| Formula | Space group | System | Theory | Result |
|---|---|---|---|---|
| Rb₂TiBr₄I₂ (010) surface | C2/m | 15.0 Å film | MS0 | ionization potential 6.35 eV |
| Zr₂AuAg (110) surface | P4mm | 9.8 Å film | rVV10 | calculated E_gap 0.00 eV |